Computed values

- monoclinic Au₆Ga₂Al in C2/m: r2SCAN number of 5d electrons per gold atom in filled states 9.7, band center ε_5d − E_F of occupied Au states -4.81 eV, number of 4s electrons per gallium atom in filled states 1.4, band center ε_4s − E_F of occupied Ga states -6.45 eV, number of 4p electrons per gallium atom in filled states 2.2, band center ε_4p − E_F of occupied Ga states -4.26 eV
- orthorhombic Ba₄FeTi₂O₁₀ in Cmce: r2SCAN+U number of 5p electrons per barium atom in filled states 5.9, centre of gravity of the occupied Ba 5p states with respect to the top of the valence band -10.99 eV, number of 3d electrons per iron atom in filled states 5.9, centre of gravity of the occupied Fe 3d states with respect to the top of the valence band -3.73 eV, number of 3d electrons per titanium atom in filled states 2.0, centre of gravity of the occupied Ti 3d states with respect to the top of the valence band -3.18 eV
- K2Sm2PaSe6 in C2/m: r2SCAN+rVV10 number of 4p electrons per selenium atom in filled states 4.7, centre of gravity of the occupied Se 4p states with respect to the top of the valence band -3.03 eV
- HfZr2Ni3PdAs4 in Pm: r2SCAN number of 5d electrons per hafnium atom in filled states 3.2, band center ε_5d − E_F of occupied Hf states -3.33 eV, number of 4d electrons per zirconium atom in filled states 3.1, band center ε_4d − E_F of occupied Zr states -3.09 eV, number of 3d electrons per nickel atom in filled states 8.9, band center ε_3d − E_F of occupied Ni states -2.25 eV
- tetragonal Sc₂PtAl in P4/mmm: r2SCAN number of 3d electrons per scandium atom in filled states 1.9, band center ε_3d − E_F of occupied Sc states -2.50 eV, number of 5d electrons per platinum atom in filled states 9.0, band center ε_5d − E_F of occupied Pt states -3.91 eV, number of 3p electrons per aluminum atom in filled states 2.5, band center ε_3p − E_F of occupied Al states -2.75 eV
- orthorhombic PdPt₃Si₂ in Pmc2₁: r2SCAN number of 4d electrons per palladium atom in filled states 9.3, band center ε_4d − E_F of occupied Pd states -3.42 eV, number of 5d electrons per platinum atom in filled states 9.0, band center ε_5d − E_F of occupied Pt states -4.25 eV, number of 3p electrons per silicon atom in filled states 2.8, band center ε_3p − E_F of occupied Si states -5.31 eV
- monoclinic Ag₃Ni₂PtO₆ in C2/m: r2SCAN+U number of 2p electrons per oxygen atom in filled states 5.0, band center ε_2p − E_F of occupied O states -3.93 eV
- tetragonal Fe₃Co₂ in I4/mmm: r2SCAN number of 3d electrons per iron atom in filled states 6.7, band center ε_3d − E_F of occupied Fe states -3.22 eV, number of 3d electrons per cobalt atom in filled states 7.8, band center ε_3d − E_F of occupied Co states -2.93 eV
- triclinic Fe₃Rh₂Ir₆ in P-1: r2SCAN number of 3d electrons per iron atom in filled states 6.5, band center ε_3d − E_F of occupied Fe states -3.55 eV, number of 4d electrons per rhodium atom in filled states 8.2, band center ε_4d − E_F of occupied Rh states -3.15 eV, number of 5d electrons per iridium atom in filled states 7.9, band center ε_5d − E_F of occupied Ir states -3.68 eV
- monoclinic CaAu₂Al₃ in C2/m: r2SCAN number of 5d electrons per gold atom in filled states 9.6, band center ε_5d − E_F of occupied Au states -5.79 eV, number of 3p electrons per aluminum atom in filled states 2.4, band center ε_3p − E_F of occupied Al states -3.52 eV
- hexagonal ZrNiP in P-6m2: r2SCAN number of 4d electrons per zirconium atom in filled states 3.2, band center ε_4d − E_F of occupied Zr states -2.74 eV, number of 3d electrons per nickel atom in filled states 8.8, band center ε_3d − E_F of occupied Ni states -2.55 eV, number of 3p electrons per phosphorus atom in filled states 3.9, band center ε_3p − E_F of occupied P states -4.68 eV
- rhombohedral perovskite cesium germanium chloride: r2SCAN+rVV10 number of 5p electrons per cesium atom in filled states 6.0, centre of gravity of the occupied Cs 5p states with respect to the top of the valence band -8.47 eV, number of 4s electrons per germanium atom in filled states 1.9, centre of gravity of the occupied Ge 4s states with respect to the top of the valence band -6.63 eV, number of 4p electrons per germanium atom in filled states 1.7, number of 3p electrons per chlorine atom in filled states 5.5
- hexagonal Sc₃Ru₃BP₂ in P-62m: r2SCAN number of 3d electrons per scandium atom in filled states 1.9, band center ε_3d − E_F of occupied Sc states -2.79 eV, number of 4d electrons per ruthenium atom in filled states 7.3, band center ε_4d − E_F of occupied Ru states -2.62 eV, number of 2p electrons per boron atom in filled states 2.5, band center ε_2p − E_F of occupied B states -3.72 eV
- HfCo5B2 in Immm: r2SCAN number of 5d electrons per hafnium atom in filled states 3.0, band center ε_5d − E_F of occupied Hf states -3.18 eV, number of 3d electrons per cobalt atom in filled states 7.8, band center ε_3d − E_F of occupied Co states -2.77 eV, number of 2p electrons per boron atom in filled states 2.8, band center ε_2p − E_F of occupied B states -4.46 eV
- PbC4NH5S2 in P-1: r2SCAN number of 2p electrons per nitrogen atom in filled states 4.0, centre of gravity of the occupied N 2p states with respect to the top of the valence band -6.13 eV, number of 1s electrons per hydrogen atom in filled states 0.6, centre of gravity of the occupied H 1s states with respect to the top of the valence band -6.78 eV, number of 6s electrons per lead atom in filled states 1.9, centre of gravity of the occupied Pb 6s states with respect to the top of the valence band -7.28 eV
- trigonal GdCrTeO₆ in P-31c: r2SCAN+U number of 5d electrons per gadolinium atom in filled states 1.0, centre of gravity of the occupied Gd 5d states with respect to the top of the valence band -3.77 eV, number of 4f electrons per gadolinium atom in filled states 7.1, centre of gravity of the occupied Gd 4f states with respect to the top of the valence band -3.28 eV, number of 3d electrons per chromium atom in filled states 4.1, centre of gravity of the occupied Cr 3d states with respect to the top of the valence band -1.90 eV
- monoclinic La₈CoCu₂ in C2/m: r2SCAN number of 5d electrons per lanthanum atom in filled states 2.3, band center ε_5d − E_F of occupied La states -1.21 eV, number of 4f electrons per lanthanum atom in filled states 0.1, band center ε_4f − E_F of occupied La states -1.07 eV, number of 3d electrons per cobalt atom in filled states 7.9, band center ε_3d − E_F of occupied Co states -1.73 eV
- monoclinic C₇H₆N₂O₃S₂ in C2/c: r2SCAN+rVV10 number of 2p electrons per carbon atom in filled states 2.7, centre of gravity of the occupied C 2p states with respect to the top of the valence band -5.22 eV, number of 1s electrons per hydrogen atom in filled states 0.6, centre of gravity of the occupied H 1s states with respect to the top of the valence band -7.07 eV, number of 2p electrons per oxygen atom in filled states 4.9, centre of gravity of the occupied O 2p states with respect to the top of the valence band -3.17 eV
- monoclinic Sc₃PdGe₃ in C2/m: r2SCAN number of 4p electrons per germanium atom in filled states 3.2, band center ε_4p − E_F of occupied Ge states -3.09 eV
- monoclinic C₄H₇N₃O₄S in P2₁/c: r2SCAN+rVV10 number of 2p electrons per carbon atom in filled states 2.5, centre of gravity of the occupied C 2p states with respect to the top of the valence band -5.38 eV, number of 1s electrons per hydrogen atom in filled states 0.5, centre of gravity of the occupied H 1s states with respect to the top of the valence band -6.85 eV, number of 2p electrons per oxygen atom in filled states 4.9, centre of gravity of the occupied O 2p states with respect to the top of the valence band -3.21 eV
- tetragonal Mg₅ZnSn₄ in P4/mmm: r2SCAN number of 3d electrons per zinc atom in filled states 10, band center ε_3d − E_F of occupied Zn states -7.53 eV, number of 5s electrons per tin atom in filled states 1.8, band center ε_5s − E_F of occupied Sn states -7.18 eV, number of 5p electrons per tin atom in filled states 3.4, band center ε_5p − E_F of occupied Sn states -3.01 eV
- monoclinic C₂₀H₁₄BN in P2₁: r2SCAN+rVV10 number of 2p electrons per carbon atom in filled states 2.9, centre of gravity of the occupied C 2p states with respect to the top of the valence band -5.12 eV, number of 1s electrons per hydrogen atom in filled states 0.7, centre of gravity of the occupied H 1s states with respect to the top of the valence band -6.30 eV, number of 2p electrons per boron atom in filled states 1.8, centre of gravity of the occupied B 2p states with respect to the top of the valence band -4.31 eV
- monoclinic HfZrTiNi₄As₄ in Pm: r2SCAN number of 3d electrons per nickel atom in filled states 8.9, band center ε_3d − E_F of occupied Ni states -2.33 eV, number of 4s electrons per arsenic atom in filled states 1.6, band center ε_4s − E_F of occupied As states -12.28 eV, number of 4p electrons per arsenic atom in filled states 3.8, band center ε_4p − E_F of occupied As states -4.48 eV
- triclinic C₁₈H₁₄ClN₃ in P-1: r2SCAN+rVV10 number of 2p electrons per carbon atom in filled states 2.7, centre of gravity of the occupied C 2p states with respect to the top of the valence band -5.70 eV, number of 1s electrons per hydrogen atom in filled states 0.6, centre of gravity of the occupied H 1s states with respect to the top of the valence band -6.86 eV, number of 2p electrons per nitrogen atom in filled states 3.3, centre of gravity of the occupied N 2p states with respect to the top of the valence band -5.89 eV